DFT results

According to PBEsol, trigonal Na3LiS4 [P-3m1] (+2.4% biaxial strain in the (0001) plane, other dimensions held) has an energy relative to the unstrained cell of 5.496 meV/atom and a mean in-plane stress, positive in tension of 1.816 GPa. At the PBE level, monoclinic V9Ga10Al2 [C2/m] shows a largest spin moment on one atom of 0.000 μB. According to PBEsol, rhombohedral NaLuO2 [R-3m] has a hole mass (harmonic mean over directions) of 0.936 m_e. At the PBE level, cubic AuZnAl [F-43m] shows a density of 8.559 g/cm³, a mean distance to the nearest neighbour of 2.632 Å, a lattice constant a of 6.078 Å and a mean distance from the Zn site to its 4 nearest neighbours of 2.632 Å.